## α-cristobalite SiO2(101) with 4.9 single silanols per nm², reaction O-B(OiPr)2* + H2O → O-B(OH)(OiPr)* + iPrOH (co-reactant's ligand exchange; following O-H* + B(OiPr)3 → O-B(OiPr)2* + iPrOH; the grafted B is bonded to one O of the surface), 1.63 nm² cell
transition-state theory on RPBE//r2SCAN+rVV10 results
remark: r2SCAN+rVV10 missed its lab check on barriers
log10 of the reaction rate per free site (s⁻¹) from the gas phase at 1 Torr and 100 °C: -7.6
log10 of the reaction rate per free site (s⁻¹) from the gas phase at 1 Torr and 200 °C: -5.9
log10 of the reaction rate per free site (s⁻¹) from the gas phase at 1 Torr and 300 °C: -4.9
log10 of the reaction rate per free site (s⁻¹) from the gas phase at 1 Torr and 400 °C: -4.1